Calculated properties

Si2Te3 (P1), temperature: 300 / r²SCAN+rVV10 / lattice contribution to the thermal conductivity at 300 K (directional average, single isotope per element, r2SCAN + BTE): 0.83 W/m·K / 4ph scattering rate Γ_4ph normalised by the total rate for heat-carrying modes at 300 K (BTE with r2SCAN force constants): 15.9 % / phonon mean free path at which the normalized cumulative κ_L reaches 0.5 (BTE with r2SCAN, T = 300 K): 36.0 nm